DFT results

Q: What does ωB97X-D3(BJ) give for gaseous HfCl2(NMe2)2⁻ (doublet, anion of: dichlorobis(dimethylamido)hafnium)?
A: The Hirshfeld partial charge on hafnium is 0.41 e, the q_Hirshfeld per Cl atom is -0.38 e, the Hirshfeld charge on each NMe2 ligand is -0.33 e, the Hf Hirshfeld spin population is 0.76, the Hirshfeld spin population on each Cl atom is 0.04 and the Hirshfeld spin population per dimethylamido ligand is 0.08.

Task: estimate the optB88-vdW//rev-vdW-DF2 result for NH2* on Rh(111) (remark: the same calculation in rev-vdW-DF2 missed its lab check).
Answer: formation energy with NH3(g) and H2(g) as reference states -0.48 eV